DFT results

Compound  Space group  Case  Functional  Result
Co₄Ni₄Pd₅  I4/m  -  PBEsol+DMFT  largest lasting moment of a d shell in the paramagnet 1.675 μB; largest instantaneous moment of a d shell 1.903 μB
Ag₆Au₃In₂  C2/m  (001) face, 10.1 Å thick film  PBEsol  surface energy 1.07 J/m2